At the PBEsol level, Al4B2As3Sb3 (P3m1) shows an energy of formation of 0.19 eV/atom.
At the PBEsol level, AcZn2VN4 (I-42m) (under uniaxial strain of -2% in the [001] direction) shows a volume of 12.8 Å³/atom.
At the LDA (VWN)+SOC level, Ge2In2Te5 (P-3m1) shows a density of states within about 0.2 eV of the Fermi level of 0.246 states/eV per atom.
At the r²SCAN+D3(BJ)-ATM level, SrPtWO6 (P312) (remark: without LO-TO splitting) shows a top optical phonon of 768 cm-1.
At the PET-OMat-S (machine-learned potential) level, CdHgZn2Te4 (Cm) shows a lowest optical phonon at the zone centre (negative if imaginary) of 25.01 cm⁻¹.
According to PET-OMAD-S (machine-learned potential), Rb2InBiI6 (R3) has an energy of formation of -1.01 eV/atom.
According to r²SCAN+D3(BJ)-ATM, NaLiTiTeO6 (R3) (remark: doubtful) has a mean electron mass of 1.18 m_e.
At the r2SCAN level, MgMn3SeSTe2 (Pm) (remark: not the ground state) shows a mean distance from the Mn site to its 4 nearest neighbours of 2.632 Å.
At the r2SCAN level, CaCdSn2O6 (Imm2) shows a lowest optical phonon at the zone centre (negative if imaginary) of 61.63 cm⁻¹, a mean electronic relative permittivity of 4.235 and a long-wavelength refractive index (mean over directions) of 2.058.
At the r2SCAN level, NbB4 (Immm) (lattice parameters set to CrB4 values) shows a lowest optical phonon at the zone centre (negative if imaginary) of 415.7 cm⁻¹.
According to r2SCAN, GaAsS4 (I-4) has a mean electron mass of 0.87 m_e.
At the r2SCAN level, B4PAs2Sb (Pmm2) shows a lattice constant a of 3.416 Å, a lattice constant b of 3.419 Å, a lattice constant c of 9.723 Å, a density of 5.058 g/cm³, a mean distance to the nearest neighbour of 2.071 Å and a shortest distance from P to its first shell of neighbours of 2.013 Å.
According to CHGNet 0.3.0 (machine-learned potential), GeC (P-6m2) has a lowest optical phonon at the zone centre (negative if imaginary) of 49.13 cm⁻¹.
At the LAK level, BaPtSbGe2 (Fmm2) shows a density of states within about 0.4 eV of the Fermi level of 0.257 states/eV per atom.
According to r2SCAN, PbSiGe6 (I-4) (+1% biaxial strain in the (001) plane) has a lowest optical phonon at the zone centre (negative if imaginary) of 64.40 cm⁻¹.
According to evGW0@r²SCAN, AgBSe2 (Cc) (at 4 GPa) has a calculated smallest direct gap of 1.807 eV.
According to PET-OMat-S+D3(BJ) (machine-learned potential), AgPbP (R3m) has a volume of 29.0 Å³/atom.
According to PBEsol, ordered AlAs0.8Sb0.2 (I-4) (under uniaxial strain of +0.8% in the [001] direction) has an energy relative to the unstrained cell of 0.312 meV/atom and a uniaxial stress, positive in tension of 0.546 GPa.
At the HSE06+D3 level, Na2TeI6 (P-31m) shows a density of 4.179 g/cm³, a mean distance to the nearest neighbour of 2.999 Å, a lattice constant a of 7.720 Å, a lattice constant c of 7.199 Å and a mean distance from the Na site to its 6 nearest neighbours of 3.192 Å.
At the PET-OMAD-S (machine-learned potential) level, AlB3N4 (P-4m2) (at 3 GPa) shows a mean lattice thermal conductivity at 300 K of 199.0 W/(m K), a lattice thermal conductivity across the c axis at 300 K of 234.8 W/(m K), a lattice thermal conductivity along the c axis at 300 K of 127.4 W/(m K) and a mean lattice thermal conductivity at 300 K with a single isotope of each element of 219.8 W/(m K).
At the PBEsol level, wurtzite-kesterite Ag2ZnSnS4 shows a lowest optical phonon at the zone centre (negative if imaginary) of 35.30 cm⁻¹.
According to N12, ZnCdHg2SeS2Te (Pm) has a bulk modulus of 50 GPa.
According to PBEsol, PtRh5 (P-62m) has a bulk modulus of 292 GPa.
At the LDA level, Sr3GeN3 (R-3) (on the lattice of Ca3GeN3) (remark: doubtful: the gap is so narrow that the bands may be crossed or inverted) shows a calculated smallest direct gap of 0.704 eV.
At the MACE-MPA-0 (machine-learned potential) level, Ga6N2P3As (P3m1) (under biaxial strain of +1% in the (0001) plane) shows an energy relative to the unstrained cell of 1.750 meV/atom and a mean in-plane stress, positive in tension of 1.529 GPa.
At the PBEsol level, AlSiO3 (P-31m) shows a mean electron mass of 1.06 m_e.
According to EAM (force field), Ti2Pt (I4/mmm) has a bulk modulus of 148 GPa.
According to r2SCAN, Mg2Be3S2Se3 (R3m) has a hole mass (harmonic mean over directions) of 0.680 m_e.
At the HSE12 level, Co2Al2Si (C2/m) shows a density of states within about 0.4 eV of the Fermi level of 0.376 states/eV per atom.
At the HSE06 level, NiCr (Pmma) shows a volume of 10.6 Å³/atom.
At the r²SCAN+D3(BJ) level, ZrSn2S4Se2 (P3m1) (at 4 GPa) shows a change in volume of -9.010 %.
According to PBEsol, MgAl2Se4 (I-42m) has a bulk modulus of 39 GPa.